K2SrPbSn2O7 (space group P3)
functional: HSE06
computed E_gap: 4.24 eV

AlMo (space group R-3m)
functional: PBEsol
computed E_gap: 0.00 eV

Ni3Ge (space group P6_3/mmc)
functional: HSE06
computed E_gap: 0.00 eV

Pt2Ge3Se5 (space group R-3m), at 6 GPa
functional: HSE06
computed E_gap: 0.00 eV